Calculated properties

Task: estimate the MS0 result for CaSn2Se3 (space group P-3m1).
Answer: mean electron effective mass 0.18 m_e